{"compound": "RuIr2Co", "space_group": "Cm", "method": "PET-OMat-S (machine-learned potential)", "remark": "without LO-TO splitting", "highest phonon wavenumber at q = 0 (without LO–TO splitting) [cm-1]": 239}
{"compound": "hexagonal MoN₃Ta₂", "space_group": "P-62m, #189", "method": "PET-OMAD-S (machine-learned potential)", "remark": "without LO-TO splitting", "highest phonon wavenumber at q = 0 (without LO–TO splitting) [cm-1]": 712}
{"compound": "rhombohedral AlGa₈Ni₆", "space_group": "R-3, #148", "method": "DFT-PBEsol", "remark": "without LO-TO splitting", "highest phonon wavenumber at q = 0 (without LO–TO splitting) [cm-1]": 362}
{"compound": "monoclinic Au₅Pd₇", "space_group": "C2/m, #12", "method": "MACE-MPA-0 (machine-learned potential)", "remark": "without LO-TO splitting", "highest phonon wavenumber at q = 0 (without LO–TO splitting) [cm-1]": 172}